{"formula": "aqueous-phase Hf–O bond scission by HF + H3O⁺ in the HfO2 model cluster Hf(OH)F2-OHf(OH)3", "case": "1 M preassembled etchant plus 3 more explicit water molecules, initial binding of the incoming ligand at the metal, not the lowest channel identified", "xc": "ωB97M-V/SMD//B3LYP-D4", "remark": "this method missed its lab check; a structure keeps a stray imaginary mode; the metal has fewer neighbors than in many solids, so may react far more easily than its film; the metal may hold too few waters; ωB97M-V's barriers on metals are below measured ones; forms with a further bridge, which can be much lower, were left out", "largest free energy barrier at 25 °C measured from the reactants or any preceding minimum [kJ mol⁻¹]": 65.1}
{"formula": "β-ZrF4 (100) surface", "case": "ligand transfer F* + CH3OH → OCH3* + HF, which hands OCH3 to a top Zr atom (originally bonded to 6 F), 1.54 nm² supercell", "xc": "r2SCAN+rVV10", "remark": "this method missed its lab check on barriers; the saddle may be that of another motion", "barrier height measured from the adsorbed state [eV]": 1.23, "transition state energy with respect to the separated reactants [eV]": -0.33, "reverse barrier height referenced to the adsorbed products [eV]": 0.15, "largest cumulative energy rise from any state to a later one on the reaction and desorption pathway [eV]": 1.51}
{"formula": "non-crystalline In–Ga–Zn oxide with [In]:[Ga]:[Zn] = 5:1:3", "case": "In atom (bonded to 6 O; 3.32 Å from the defect) at interstitial H (charge -1; as H on metal; nearest metals Zn at 1.7 Å, In at 1.9 Å, Zn at 2.6 Å, In at 3.2 Å and In at 3.3 Å)", "xc": "HSE06 on r2SCAN geometries", "remark": "such values missed their lab check, which had only other elements; a learned potential made the glass; usually not the lowest form at this charge; includes a lasting rearrangement of the glass", "C_Q(¹¹⁵In) [MHz]": -152}
{"formula": "near-interface trivalent silicon (two Si back bonds, one O back bond), Al2O3 on Si(001)", "case": "0.6 Å into the Si from interface 1, the upper (001) face of Si against Al2O3, total charge 0, reaction: Si• + H2 → Si-H + H", "xc": "r2SCAN+rVV10", "remark": "one path at one site in one model; may include a change elsewhere in the stack; the same calculation in HSE06 missed its lab check", "energy of the separated products relative to the separated reactants [eV]": 1.21}
{"formula": "surface obtained by adding 13.5 F atoms per nm² to pristine Si(100) with tilted dimers in p(2×2) order", "case": "one impact of a neutral 25 eV Kr atom, normal incidence, impact parameter 0.72 Å to F (1.0 Å above the top) and 1.81 Å to Si (0.2 Å below the top), slab at 0 K", "xc": "r2SCAN molecular dynamics", "remark": "one trajectory, not a mean", "largest depth attained by Kr along the inward normal from the uppermost host atom (negative above it) [Å]": 0.83, "minimum over time of the distance from the projectile to the nearest F atom [Å]": 1.78, "minimum over time of the distance from the projectile to the nearest Si atom [Å]": 2.68}
{"formula": "non-crystalline In–Ga–Zn oxide with [In]:[Ga]:[Zn] = 3:1:1", "case": "O atom (bonded to 3 In; 2.84 Å from the defect) at an O vacancy (charge 0; the missing O was bonded to 4 In; nearest metals In at 1.9 Å, In at 2.3 Å, In at 2.6 Å, In at 2.6 Å and In at 2.8 Å)", "xc": "HSE06 on r2SCAN geometries", "remark": "such values missed their lab check; a learned potential made the glass; it may ionize in a larger cell", "¹⁷O QCC (C_Q) [MHz]": 6.01}
{"formula": "gas-phase dissociative ionization e⁻ + V(OMe)3 → V(OMe)2⁺ + OCH3 + 2 e⁻", "xc": "CCSD(T)//ωB97X-D3(BJ)", "remark": "not checked against measurements", "thermochemical onset at 0 K [eV]": 10.67}
{"formula": "a-Ga-Zn-O (cation ratio Ga:Zn = 1:2)", "case": "O atom (bonded to 2 Ga and 1 Zn; 3.61 Å from the defect) at an O vacancy holding one H (charge +1; as H on metal; the missing O was bonded to 1 Ga and 3 Zn; nearest metals Ga at 1.8 Å, Zn at 2.3 Å, Zn at 2.4 Å, Zn at 2.5 Å and Zn at 3.6 Å)", "xc": "LAK on r2SCAN geometries", "remark": "such values missed their lab check; a learned potential made the glass", "¹⁷O QCC (C_Q) [MHz]": 4.26}
{"formula": "gaseous Hf(SiMe3)Cl3", "case": "name: trichloro(trimethylsilyl)hafnium", "xc": "binary-encounter-Bethe (BEB) theory on G0W0 levels//ωB97X-D3(BJ)", "remark": "not checked against measurements", "electron-impact TICS at 10 eV [Å²]": 0.265, "electron-impact TICS at 12 eV [Å²]": 0.915, "electron-impact TICS at 15 eV [Å²]": 4.27, "electron-impact TICS at 20 eV [Å²]": 11.3, "electron-impact TICS at 30 eV [Å²]": 20.4, "electron-impact TICS at 50 eV [Å²]": 26.9}
{"formula": "hydroxylated α-Al2O3(0001), with 15.3 bridging OH per nm²", "case": "band of the bend of OH bonded to two Al (mixed with the bend of CH bonded to two C; the 4th highest in wavenumber of 4 such; one mode per cell) at the reacting site after the step O-H* + Hf(MeCp)2Me(OMe) → O-Hf(MeCp)2(OMe)* + CH4, 1.4 nm² cell", "xc": "r2SCAN+rVV10", "remark": "the product may have lower forms; less sure, as it couples to atoms that were held", "fraction of the band's vibrational character from the assigned motion [%]": 34}
{"formula": "reaction Ti(N(CH3)2)3Cp(g) + NH3(g) → TiN(s) + CpH(g) + HN(CH3)2(g) + 2 CH3NCH2(g) + 3/2 H2(g)", "xc": "r2SCAN+rVV10//rev-vdW-DF2", "remark": "this method missed its lab check, putting depositions too far uphill", "reaction energy from total electronic energies [eV]": 2.12, "Gibbs free energy of reaction at 200 °C and 1 bar partial pressure of each gas [eV]": -0.82, "Gibbs free energy of reaction at 300 °C and 1 bar partial pressure of each gas [eV]": -1.32, "Gibbs free energy of reaction at 400 °C and 1 bar partial pressure of each gas [eV]": -1.82}
{"formula": "cyclo[CCH2CH2CHCHCH2CH2CH] adsorbed on Ir(111) precovered with 3.7 N per nm²", "case": "1.61 nm² cell", "xc": "r2SCAN+rVV10//rev-vdW-DF2", "remark": "the same calculation in rev-vdW-DF2 missed its lab check on clean surfaces; the clean surface's cell may differ in width", "adsorption energy difference from the bare surface (positive if weaker) [eV]": 0.33}
{"formula": "intermediate in aqueous H2O2 oxidation of the Ge-Si bond in the GeH2(SiH3)-SiH3 SiGe cluster model", "case": "1 further explicit water, etchant at 1 mol/L, multistep oxidation; at this point: with the bond whole", "xc": "B3LYP-D4/C-PCM", "Ge(central)–Si(leaving) bond length [Å]": 2.405}
{"formula": "gaseous SiCl2(NH2)2", "case": "name: diaminodichlorosilane", "xc": "G0W0@ωB97X-D3(BJ)//ωB97X-D3(BJ)", "ionization energy of occupied level 1, counted from the highest, degenerate levels grouped [eV]": 10.7, "ionization energy of occupied level 2, counted from the highest, degenerate levels grouped [eV]": 11.6, "ionization energy of occupied level 3, counted from the highest, degenerate levels grouped [eV]": 12.0, "ionization energy of occupied level 4, counted from the highest, degenerate levels grouped [eV]": 12.3, "ionization energy of occupied level 5, counted from the highest, degenerate levels grouped [eV]": 12.4, "ionization energy of occupied level 6, counted from the highest, degenerate levels grouped [eV]": 14.0}
{"formula": "NiSi2", "sg": "#225", "case": "La diffusion by exchange with a vacancy, substituting for Si, as a complex with a vacant Si site", "xc": "DFT (r2SCAN)", "Bader charge of La in the lowest-energy configuration [e]": 1.38, "La magnetic moment in the lowest-energy configuration [μB]": 0, "relaxation volume in the lowest-energy state [Å^3]": 8.2, "shortest La–Ni interatomic distance in the most stable configuration [Å]": 2.43, "shortest La–Si interatomic distance in the most stable configuration [Å]": 3.08}
{"formula": "ferroelectric ZrO2 (space group Pca2_1) doped with aluminum at 12.5% of the cation sites in clusters of neighboring atoms and compensated by vacancies at 3.12% of the oxygen sites", "case": "fully relaxed Zr28Al4O62 supercell", "xc": "r2SCAN+rVV10", "⟨ε^S⟩, static relative permittivity": 29.0, "long-axis (a) static dielectric constant, strain-clamped": 20.4, "clamped static relative permittivity along b": 27.9, "κ along the polar axis c (static, fixed strain)": 38.8}
{"formula": "6-atom In cluster on clean TiSi2(001) in the C54 structure", "case": "lowest-energy structure found, unreacted with the surface", "xc": "RPBE", "remark": "the same calculation in r2SCAN+rVV10 missed its lab check; rests on an intact structure that is metastable against reacting with the surface; the thin slab distorts; the surface is metastable, as it has a lower form", "energy per atom to break the cluster up completely into isolated adatoms on the surface [eV]": 0.20, "energy to remove one atom from the cluster as an isolated adatom [eV]": 0.35, "dissociation energy into adsorbed 4-atom and 2-atom clusters [eV]": 0.20, "dissociation energy into adsorbed 3-atom and 3-atom clusters [eV]": 0.52}
{"formula": "Al(N(CH3)2)3 adsorbed on Al/Sc-terminated Al3Sc(111) precovered with 2.0 acac per nm²", "case": "2.03 nm² cell, acac: acetylacetonate", "xc": "rev-vdW-DF2", "remark": "this method missed its lab check on clean surfaces; the layer rearranges into a higher form than its reference, and a lower one may exist", "E_ads (negative if bound) [eV]": -1.67, "adsorption energy difference from the bare surface (positive if weaker) [eV]": 0.37}
{"formula": "cubic TaN(100) from a bare start, with 7.8 N per nm² substituted, each by 2 O", "case": "removal of one surface atom as NO(g), 0.77 nm² supercell", "xc": "RPBE//r2SCAN+rVV10", "remark": "not checked against measurements; a rebuilt layer, which a real surface needn't reach; an upper bound; r2SCAN+rVV10's magnetism here may be an artefact; the slab may be too thin; the starting surface has a lower form", "E_rem, lowest value among the sites found, any ligands sourced from the surface [eV]": 8.08}
{"formula": "clean Cu(100) surface after addition of 1.0 Cl/nm²", "case": "recoil ejection of CuCl from the surface, whole CuCl group kicked away from the surface along its normal, ligands shared with neighbours included, 8 Cu-Cu and 3 Cl-Cu surface bonds, Cu 1.67 Å below the topmost atom, 1.01 nm² slab cell at 0 K, single trajectory, 5.193 eV recoil", "xc": "r2SCAN molecular dynamics", "z(186.65 fs) − z(0) for CuCl [Å]": 3.51}
{"formula": "unmodified silver (111)", "case": "ordered monolayer of the alcohol C10H5F17O (R-OH → RO* + ½ H2, R = 1H,1H,2H,2H-perfluorodecyl), 1-molecule cell, 2.78 molecules/nm²", "xc": "rev-vdW-DF2", "remark": "this kind of calculation missed its lab check", "molecular layer thickness, taken as the vertical distance from the uncoated surface's top atom to the layer's top atom, H not counted [Å]": 11.6}
{"formula": "Ni(cyclo[CCHCHCHCH])(NO) adsorbed on Ni-terminated δ-Ni2Si(100) (axes b < a < c) precovered with 15.3 Si per nm²", "case": "1.05 nm² cell", "xc": "RPBE//rev-vdW-DF2", "remark": "the same calculation in rev-vdW-DF2 missed its lab check on clean surfaces; the surface itself rearranges; an adsorbed state may be short-lived; an adsorbate's ring lies on the surface, and has nearly left its metal; it binds differently on the clean surface", "adsorption energy difference from the bare surface (positive if weaker) [eV]": -0.47}
{"formula": "NH2NH adsorbed on Mo(110) precovered with 1.1 PhMe per nm²", "case": "supercell area of 1.75 nm²", "xc": "rev-vdW-DF2", "remark": "this method missed its lab check on clean surfaces; the clean surface's cell may differ in width", "adsorption energy difference from the bare surface (positive if weaker) [eV]": 0.13}
{"formula": "amorphous In-Ga-Zn oxide (In:Ga:Zn = 2:3:1)", "case": "O atom (bonded to 1 In and 2 Ga; 2.84 Å from the defect) at an O vacancy holding one H (charge -1; as H on metal; the missing O was bonded to 1 In, 2 Ga and 1 Zn; nearest metals Ga at 1.6 Å, Ga at 1.8 Å, Zn at 2.5 Å, In at 2.8 Å and Ga at 3.3 Å)", "xc": "LAK on r2SCAN geometries", "remark": "such values missed their lab check; a learned potential made the glass; metals trap two of the electrons, and in HSE06 such forms are almost never as stable as charge +1", "¹⁷O QCC (C_Q) [MHz]": 4.77}